compound, symmetry, functional, formation energy [eV per atom]
Ca2AlGeP, P21/m, r2SCAN, -0.90
Zr2Fe3Al, P63/mmc, r2SCAN, -0.31